Within HISS, O vacancy with added N near the amorphous La2O3/amorphous SiO2 interface (a-La2O3 side of interface 1, d = 0.5 Å) (remark: one site in one model; the same calculation in HSE06 missed its lab check) is found to have a +1/-1 CTL referenced to the VBM of amorphous La2O3 of 2.48 eV.